First-principles data

At the DD-PBE0 on HSE06 geometries level, Sr on Ga's site in wurtzite GaN (P63mc) (charge +1, spin 1, about Cs symmetry, nucleus: Ga with 4 N at 1.91 to 1.99 Å, 1.99 Å from the atom with the most spin, mean of 2 alike) (remark: the isotropic part lacks core polarization) shows a Fermi contact term for ⁶⁹Ga of -35.0 MHz and a ⁶⁹Ga anisotropic hyperfine parameter b (A∥ = a + 2b) of -1.08 MHz.